Simulation summary

Crystal  Space group  System  Functional  Specific surface energy [J/m^2]
Y3NiRh  P21/m  (100) surface, no spin  r2SCAN meta-GGA  0.98